r²SCAN predicts that orthorhombic PdAg (Pmmn) has a colour parameter L* of 80, an a* (CIELAB colour) of 0.00, a color parameter b* of 3 and a CIELAB chroma C* of 3.

r²SCAN gives Sc2MgFeC (P4/mmm) a colour parameter L* of 73, an a* (CIELAB colour) of 4, a color parameter b* of 0.00 and a CIELAB chroma C* of 4.

r²SCAN predicts that Zr2CuSb3 (P-4m2) has a colour parameter L* of 71, an a* (CIELAB colour) of 2, a color parameter b* of 0.00 and a CIELAB chroma C* of 2.

r²SCAN gives monoclinic CaPt2Ge2 (C2/m) a colour parameter L* of 74, an a* (CIELAB colour) of -3, a color parameter b* of 8 and a CIELAB chroma C* of 9.

r²SCAN predicts that triclinic Au7Ga5 (P-1) has a colour parameter L* of 88, an a* (CIELAB colour) of -1, a color parameter b* of 5 and a CIELAB chroma C* of 5.

r²SCAN predicts that trigonal Sr2Mg12Al7 (P-3) has a colour parameter L* of 90, an a* (CIELAB colour) of 0.00, a color parameter b* of -2 and a CIELAB chroma C* of 2.

r²SCAN gives cubic Sc6Ga2C (Fm-3m) a colour parameter L* of 73, an a* (CIELAB colour) of 8, a color parameter b* of 5 and a CIELAB chroma C* of 9.

r²SCAN predicts that monoclinic LaNiGa11 (C2/m) has a colour parameter L* of 89, an a* (CIELAB colour) of 1, a color parameter b* of 0.00 and a CIELAB chroma C* of 1.